Simulation summary

Formula; Method; Nearest-neighbour distance to Cu at the foot of the step [Å]; Bader net atomic charge at the bottom of the step [e]; Absolute Hirshfeld spin magnetic moment at the base of the step [μ_B]
Zn/Cu(100), single adatom at a close-packed step; r2SCAN+rVV10; 2.44; 0.18; 0.00